DFT results

According to HSE06 + spin-orbit coupling, electrons in Ag2CdSiSeS3 (Cm) has a Seebeck coefficient at 300 K (doping 1e+18 per cm³) of -293 μV/K, a Seebeck coefficient at 300 K (doping 1e+19 per cm³) of -121 μV/K and a Seebeck coefficient at 300 K (doping 1e+20 per cm³) of -32 μV/K.